First-principles data

r²SCAN run on gamma-Nb4N3, cerium on the niobium site (Ce_{Nb}) (4-fold site), x_Ce = 12.5% finished: density of electronic states g(E) within roughly 0.4 eV on either side of the Fermi level = 0.561 states/eV per atom